{"compound": "amorphous multicomponent oxide with In, Ga and Zn cations in a mole ratio of 3:1:1", "system": "O atom (neighbours Ga at 1.85 Å (which has 4 O), Ga at 1.87 Å (4 O), In at 2.12 Å (5 O); 2.42 Å from the defect) at an O vacancy (charge +2; the missing O was bonded to 2 In and 1 Ga; nearest metals Ga at 2.1 Å, In at 2.2 Å, In at 2.3 Å, In at 3.2 Å and Zn at 3.3 Å)", "method": "r2SCAN with a full core hole", "remark": "such values missed their lab check; a learned potential made the glass; includes a lasting rearrangement of the glass", "change in oxygen K-edge X-ray absorption onset energy from that of the same atom without the defect [eV]": 0.25, "O K-edge absorption centroid shift relative to the same atom without the defect [eV]": -0.09}
{"compound": "the reaction ZrCp2Cl* → ZrCpCl* + (Cp)* on Si-terminated ZrSi2(021) (axes c < a < b)", "method": "rev-vdW-DF2", "remark": "DFT didn't follow the whole path", "transition-state Zr–C bond length for the bond being broken [Å]": 2.97, "magnitude of the TS imaginary frequency with the slab atoms held fixed [cm-1]": 72, "net adsorbate charge at the transition state from Bader analysis [e]": 0.16, "zero-point energy correction to the forward activation energy [eV]": -0.08}
{"compound": "gaseous Zn(dmae)", "system": "name: (2-dimethylaminoethoxo)zinc", "method": "G0W0@ωB97X-D3(BJ)//ωB97X-D3(BJ)", "remark": "not checked against measurements", "binding energy of the occupied level numbered 19 from the HOMO, degenerate sets counted once [eV]": 17.0, "binding energy of the occupied level numbered 20 from the HOMO, degenerate sets counted once [eV]": 17.2, "binding energy of the occupied level numbered 21 from the HOMO, degenerate sets counted once [eV]": 19.4, "binding energy of the occupied level numbered 22 from the HOMO, degenerate sets counted once [eV]": 21.2, "binding energy of the occupied level numbered 23 from the HOMO, degenerate sets counted once [eV]": 23.7, "binding energy of the occupied level numbered 24 from the HOMO, degenerate sets counted once [eV]": 23.8}
{"compound": "a C vacancy near the interface of nitrided SiO2 on the polar faces of 4H-SiC", "system": "0.8 Å into the 4H-SiC from interface 2, the C face, (000-1), of 4H-SiC against nitrided SiO2, at a site bonded to 1 O + 3 Si", "method": "DFT-r2SCAN", "remark": "one site in one model; a metastable level in HSE06; the defect moves or rebonds away from this site; the same calculation in HSE06 missed its lab check", "+2/+1 trap level above the valence band edge of 4H-SiC [eV]": 0.41}
{"compound": "all-amorphous Al₂O₃-on-In₃GaZn₂O₈ stack", "system": "O atom (bonded to 1 H at 1.00 Å and 2 In at 2.13 to 2.23 Å; bonded to the added H; 2.2 Å into the amorphous In3GaZn2O8 from the interface) at C on O's site with added H (charge +5; 0.7 Å into the amorphous In3GaZn2O8 from the interface) in a stack", "method": "r2SCAN ΔSCF on HSE06 geometries", "remark": "atoms' shifts narrowly missed their lab check; one small model of the interface; includes a wider rearrangement of the stack; an unsure alignment; atoms move off their sites", "O 1s XPS peak shift toward higher binding energy from the average position inside the amorphous In₃GaZn₂O₈ before the defect is introduced [eV]": 1.09}
{"compound": "elementary step CH₃CCCCH₂* → CH₃CC* + CH₂C* over the Al/Rh termination of RhAl(110) after deposition of 15.8 Al atoms per nm²", "system": "1.01 nm² cell", "method": "r2SCAN+rVV10//rev-vdW-DF2", "remark": "not checked against measurements; the surface itself rearranges", "ΔE of reaction with adsorbates at infinite separation [eV]": -0.17}
{"compound": "CO₂/wz-ZnO(10-10) (clean)", "system": "coverage 0.75 per nm², intact", "method": "RPBE-D3//r2SCAN+rVV10", "binding energy to the surface (negative if bound) [eV]": -0.80}
{"compound": "the reaction Ni(iPr-amd)2(g) + 2 SiH4(g) → NiSi2(s) + 2 CH3CH(CH3)NCHCH3(g) + 2 CH3CN(g) + C2H4(g) + 5 H2(g)", "system": "iPr-amd: N,N'-diisopropylacetamidinate", "method": "RPBE//rev-vdW-DF2", "remark": "this method missed its lab check, putting depositions too far uphill", "reaction energy from total electronic energies [eV]": 0.38, "reaction Gibbs energy at 200 °C with all gaseous species at partial pressures of 1 bar [eV]": -5.28, "reaction Gibbs energy at 300 °C with all gaseous species at partial pressures of 1 bar [eV]": -6.30, "reaction Gibbs energy at 400 °C with all gaseous species at partial pressures of 1 bar [eV]": -7.33}
{"compound": "monoclinic HfO₂", "space_group": "P2₁/c, no. 14", "system": "Nb–La defect pair (Nb_Hf–La_Hf), in its lowest form at each charge", "method": "DFT-HSE06", "remark": "not checked against measurements", "P_min (q = 0), lowest principal value of the elastic dipole tensor P_ij (P > 0 for expansion) [eV]": 9.8, "middle principal value of the elastic dipole tensor P_ij at q = 0 (positive = expands the crystal) [eV]": 14.2, "largest principal value of the elastic dipole tensor in charge state 0 (positive for lattice expansion) [eV]": 19.6}
{"compound": "(001)-oriented anatase TiO₂ after surface hydroxylation (4.7 × 10¹⁴ terminal OH groups/cm²)", "system": "surface Ti atom (bonded to 4 O, and to 2 F of the adsorbate; 1.7 Å below the adsorbate-free surface's top heavy atom) beside reacted NF3 (split into NO (with O from the slab, with no bond to the surface) and 3 × F (on Ti)), coverage 0.78 per nm²", "method": "r2SCAN ΔSCF on r2SCAN+rVV10 geometries", "remark": "its lab check passed, but had no case like this; the real surface's full reconstruction is left out; other products may be lower; less sure for a transition metal in a compound", "initial-state part of BE(Ti 2p3/2) − BE(substrate Ti 2p3/2) [eV]": 0.24}
{"compound": "loss of one H atom from adsorbed NH₂N to the Pt(111) surface, leaving NHN* and H*", "method": "harmonic transition-state theory on RPBE//rev-vdW-DF2", "log10(k_f/s⁻¹) at 200 °C": 7.6, "log10(k_f/s⁻¹) at 300 °C": 8.6, "log10(k_f/s⁻¹) at 400 °C": 9.3, "300 °C reverse rate constant per site at unit coverages, log10(k/s⁻¹)": 7.7}
{"compound": "Zr adatom on free-standing monolayer 2H-MoSe₂", "method": "dielectric-dependent range-separated hybrid r2SCAN", "remark": "such values missed their lab check", "(+2/+1) thermodynamic transition level above the valence band edge [eV]": 0.52, "(+2/+1) thermodynamic transition level below the conduction band edge [eV]": 1.92, "(+2/+1) charge transition level relative to the vacuum level [eV]": -5.47}
{"compound": "reaction Ti(C₆H₆)₂* → Ti(C₆H₆)* + C₆H₆* on Si-terminated C54-TiSi₂(111) precovered with 3.9 N(CH₃)₂ per nm²", "system": "1.82 nm² cell", "method": "harmonic transition-state theory on RPBE//rev-vdW-DF2", "remark": "the barrier may be too high, as the path starts above the reactants' lowest state; the layer rearranges into a higher form than its reference, and a lower one may exist; the search may have missed a lower arrangement of the layer; DFT didn't follow the whole path; may be too fast, as any rise to the separated fragments isn't counted", "log10 of the reactive uptake coefficient at 300 °C, excluding site blocking by the layer": -40.7}
{"compound": "otherwise unpassivated GaAs(110) surface", "system": "reaction AsH2C(CH3)3(g) + Cl* → AsHC(CH3)3* + HCl(g) (exchange with a surface group; the molecule's H atom bonds to the surface group's Cl atom, and the rest of the molecule stays on the surface) at a surface Ga atom, a neighbouring As bears H, 1.35 nm² cell", "method": "rev-vdW-DF2//r2SCAN+rVV10", "remark": "not checked against measurements; no saddle was found", "surface reaction barrier from the adsorbed reactant, E_act [eV]": 1.59}
{"compound": "Ru", "space_group": "Fm-3m", "system": "in uniaxial strain normal to (110), lateral lattice held", "method": "DFT-r2SCAN", "remark": "run without spin, though a magnetic state lies lower at the highest stress; past the first instability in r2SCAN", "ΔV/V_0 at 24% tensile strain [%]": 24.0, "ΔV/V_0 at 27% tensile strain [%]": 27.0}
{"compound": "4H-SiC", "system": "O–Cl defect pair (Oᵢ–Cl_C), 4H polytype, charge -1, on the C site with 4 Si at 1.89 Å, atom: O with 3 Si at 1.69 to 1.95 Å, part of the defect", "method": "r2SCAN ΔSCF", "remark": "such values missed their lab check", "O 1s core-level shift with respect to O_C in the +2 charge state [eV]": -3.83, "initial-state component of the O 1s XPS chemical shift, referenced to oxygen substituting for carbon in the +2 charge state [eV]": -4.54, "final-state relaxation contribution to the O 1s BE shift (reference: O on the C sublattice at charge +2) [eV]": 0.71}
{"compound": "BAs", "space_group": "F-43m, no. 216", "system": "in shear on (001) along [110], other stresses relaxed", "method": "DFT-r2SCAN", "linear-elastic shear modulus [GPa]": 157}
{"compound": "bare rutile SnO2(110)", "system": "ordered monolayer of the sulfonic acid C4H10O3S (R-SO3H → RSO3* + H*, R = butyl, H* on a surface anion), 4.66 molecules per nm², 2 per cell", "method": "BEEF-vdW on rev-vdW-DF2 geometries", "remark": "not checked against measurements; sensitive to the slab's thickness; not every molecule is bonded to the surface", "reaction energy per molecule relative to the uncoated surface and gas-phase molecules (negative = favorable) [eV]": -1.88}
{"compound": "HfZrO4", "space_group": "Pc", "system": "Ga on Hf's site next to Si on Hf's site, polar orthorhombic phase, Hf and Zr in alternate (001) planes, charge 0, spin 1/2, about C1 symmetry, nucleus: O with 1 Si at 1.91 Å, 1 Hf at 2.10 Å, 1 O at 2.17 Å and 1 Zr at 2.23 Å, 2.17 Å from the atom with the most spin", "method": "r2SCAN on HSE06 geometries", "remark": "a lower, rearranged state exists; in a test radical the isotropic part was over 25% off the all-electron value", "isotropic part of the ¹⁷O hyperfine tensor [MHz]": -73.3, "¹⁷O dipolar hyperfine coupling T (A∥ = a_iso + 2T) [MHz]": -47.6}
{"compound": "monoclinic ZrO2", "space_group": "P21/c", "system": "H on O's site, threefold O site, charge -1, no free-carrier scattering, 1e20 defects/cm³, 300 K, relaxation-time approximation", "method": "PBEsol (partly with r2SCAN force constants) + T-matrix and Boltzmann transport", "remark": "the same calculation in r2SCAN missed its lab check on dopants that give free carriers; the defect's scattering is probably a little low; the change in the bonds probably reaches beyond the atoms calculated; the host's anharmonic force constants fit less well than usual; rough, as an atom is too loosely held to be harmonic; sensitive to a small gap between the defect's levels", "frequency at which the cumulative κ_L reaches 50% of its total [THz]": 2.6, "phonon mean free path (MFP) at which cumulative κ reaches 50% of the total [nm]": 24}
{"compound": "2×1-reconstructed (100) face of silicon with each row consisting of identically oriented OH–Si–Si–H dimers", "system": "band of the Mo-O stretch of O bonded to Mo and Si (mixed with the Si-O stretch of O bonded to Mo and Si; one mode per cell) at the reacting site before the step O-H* + O-MoO2Cl* → (O)2MoO2* + HCl (earlier: MoO2Cl2 binds at O-H and loses Cl as HCl), 1.2 nm² cell", "method": "DFT-PBEsol", "remark": "not checked against measurements; another conformer than in r2SCAN+rVV10; rough, from few k-points", "total in-plane IR intensity per cell (both components added) [km/mol]": 430}
{"compound": "amorphous In-Zn oxide (In:Zn = 1:2)", "system": "O atom (bonded to 4 Zn at 1.95 to 2.04 Å), defect-free, quenched sample 5", "method": "LAK on r2SCAN geometries", "remark": "such values missed their lab check; a learned potential made the glass", "oxygen-17 quadrupolar coupling C_Q [MHz]": 2.67}
{"compound": "wurtzite GaN", "space_group": "P63mc", "system": "Mn on Ga's site next to S on N's site, charge 0, spin 5/2, about Cs symmetry, nucleus: Ga with 4 N at 1.91 to 1.96 Å, 3.22 Å from the atom with the most spin, mean of 2 alike", "method": "DD-PBE0 on HSE06 geometries", "remark": "the isotropic part lacks core polarization", "Fermi contact term for ⁶⁹Ga [MHz]": 11.2, "⁶⁹Ga anisotropic hyperfine parameter b (A∥ = a + 2b) [MHz]": 0.76}
{"compound": "amorphous multicomponent oxide with In, Ga and Zn cations in a mole ratio of 1:1:4", "system": "O atom (bonded to 2 Ga and 1 Zn; to 2 Ga and 2 Zn without the defect; 3.51 Å from the defect) at interstitial H (charge +1; as a hydroxyl; nearest metals Zn at 2.4 Å, Zn at 2.4 Å, Zn at 2.4 Å, Zn at 2.6 Å and In at 2.7 Å)", "method": "HSE06 on r2SCAN geometries", "remark": "such values missed their lab check; a learned potential made the glass; includes a lasting rearrangement of the glass", "oxygen-17 quadrupolar coupling C_Q [MHz]": 4.54}
{"compound": "Ga-Sb bond breaking by H₃PO₄(aq) in GaSb modeled as a GaCl₂(H₂O)-SbH₂ cluster", "system": "3 further explicit waters, etchant at 1 mol/L, a path on which the metal first binds the new group", "method": "LC-ωPBE-D3(BJ)/SMD//B3LYP-D4", "remark": "this method missed its lab check; includes the metal's uptake of water; the metal may hold too few waters", "reactant-complex free energy at 25 °C, referenced to the free reactants [kJ/mol]": 4.7, "Gibbs energy of the first transition state relative to the separated reactants (Ga-O forms, Ga-O breaks and 2 H transfers, 25 °C) [kJ/mol]": 30.7, "ΔG(INT1) at 25 °C relative to separated reactants (scissile bond intact, incoming non-water ligand coordinated to the metal) [kJ/mol]": -20.5, "Gibbs energy ΔG at 25 °C of transition state 2 (2 hydrogen transfers) referenced to infinitely separated reactants [kJ/mol]": 51.1, "Gibbs energy of the 2nd intermediate with respect to the infinitely separated reactants at 25 °C (bond retained, new group other than water coordinated to the metal) [kJ/mol]": 6.0, "Gibbs energy of the third transition state relative to the separated reactants (Ga-O forms and Ga-Sb breaks, 25 °C) [kJ/mol]": 33.7}
{"compound": "cubic Y₂O₃", "space_group": "Ia-3, no. 206", "system": "Hf–F defect pair (Hf_Y–F_O), charge -1, spin 1/2, on the Y site with 6 O at a mean 2.28 Å, about C1 symmetry, nucleus: F with 3 Y at 2.26 to 2.38 Å, part of the defect, 2.32 Å from the atom with the most spin", "method": "PBEsol on HSE06 geometries", "remark": "in a test radical the isotropic part was over 25% off the all-electron value", "isotropic part of the fluorine-19 hyperfine coupling [MHz]": 12.0, "axial component b of the fluorine-19 hyperfine interaction (A∥ = a_iso + 2b) [MHz]": 2.61}
{"compound": "monoclinic Ga₂O₃", "system": "Rh replacing Ga, on the Ga site with 6 O neighbours at a mean 2.00 Å, net spin 2 μB at charge +2 and 1 μB at charge +1", "method": "DFT-r2SCAN", "remark": "one charge would lose its carrier to a band; such values missed their lab check", "relaxation energy in charge state +2, from the equilibrium geometry of charge state +1 [eV]": 0.51, "Huang–Rhys factor in charge state +2, starting from the geometry of charge state +1": 9.5, "effective phonon frequency ħΩ for charge state +2 in the +2/+1 configuration coordinate diagram [meV]": 37, "relaxation energy in charge state +1, from the equilibrium geometry of charge state +2 [eV]": 0.60, "Huang–Rhys factor in charge state +1, starting from the geometry of charge state +2": 11, "effective phonon frequency ħΩ for charge state +1 in the +2/+1 configuration coordinate diagram [meV]": 41}
{"compound": "α-quartz SiO₂(10-10) (7.6 vicinal silanols nm⁻²)", "system": "reaction O-H* + InMe3 → O-InMe2* + CH4 (first ligand exchange), 1.31 nm² cell", "method": "transition-state theory on HSE06-D3(BJ)//r2SCAN+rVV10", "remark": "r2SCAN+rVV10 missed its lab check on barriers", "log10 of the gas-surface reaction rate in s⁻¹ per free site at a reactant gas pressure of 1 Torr and 100 °C": 4.4, "log10 of the gas-surface reaction rate in s⁻¹ per free site at a reactant gas pressure of 1 Torr and 200 °C": 3.3, "log10 of the gas-surface reaction rate in s⁻¹ per free site at a reactant gas pressure of 1 Torr and 300 °C": 2.7, "log10 of the gas-surface reaction rate in s⁻¹ per free site at a reactant gas pressure of 1 Torr and 400 °C": 2.2, "lg(k/s⁻¹), adsorbed state → TS, at 100 °C": 7.2, "lg(k/s⁻¹), adsorbed state → TS, at 200 °C": 8.2}
{"compound": "protonolysis reaction Hf(NH₂)₂F₂(g) + NH₃(g) → Hf(NH₂)₃F(g) + HF(g)", "method": "ωB97M-V//ωB97X-D3(BJ)", "remark": "this method missed its lab check on transition metals' reaction enthalpies", "Δ_rH(298 K) [kJ/mol]": 114.0, "molar Gibbs energy change on reaction at 100 °C and a pressure of 1 bar [kJ/mol]": 117.3, "molar Gibbs energy change on reaction at 200 °C and a pressure of 1 bar [kJ/mol]": 117.6, "molar Gibbs energy change on reaction at 300 °C and a pressure of 1 bar [kJ/mol]": 117.7, "molar Gibbs energy change on reaction at 400 °C and a pressure of 1 bar [kJ/mol]": 117.5}
{"compound": "the reaction dmap* → CH3N(CH3)CH2C(CH3)O* + H* on Al/Ni-terminated NiAl(110) precovered with 2.4 dmap per nm²", "system": "1.64 nm² cell, dmap: 1-dimethylamino-2-propoxide", "method": "harmonic transition-state theory on r2SCAN+rVV10//rev-vdW-DF2", "remark": "the same calculation in rev-vdW-DF2 missed its lab check on clean surfaces' barriers; the layer rearranges into a higher form than its reference, and a lower one may exist; the layer has a lower arrangement that the search missed", "log10(k_f/s⁻¹) at 200 °C": 1.4, "log10(k_f/s⁻¹) at 300 °C": 3.2, "log10(k_f/s⁻¹) at 400 °C": 4.5}
{"compound": "SiH₃Cl* dissociating to SiH₃* + Cl* on Co/Si-terminated CoSi(100) at 1.3 iPr-amd/nm²", "system": "1.56 nm² cell, iPr-amd: N,N'-diisopropylacetamidinate", "method": "harmonic transition-state theory on RPBE//rev-vdW-DF2", "remark": "it may split as it lands; the barrier may be too high, as the path starts above the reactants' lowest state", "log10(k_f/s⁻¹) at 200 °C": 5.5, "log10(k_f/s⁻¹) at 300 °C": 6.8, "log10(k_f/s⁻¹) at 400 °C": 7.7}
{"compound": "monolayer α-In₂Se₃-type GaInSe₃ whose planes run Se, Ga, Se, In, Se from the bottom", "system": "relaxed from a polar start, fourfold metal below and sixfold above", "method": "HSE06 on r2SCAN+rVV10 geometries", "remark": "not checked against measurements", "vertical electric polarisation P_2D (upwards taken as positive) [pC/m]": -12.72, "electrostatic potential offset of the upper vacuum from the lower vacuum [V]": -1.436}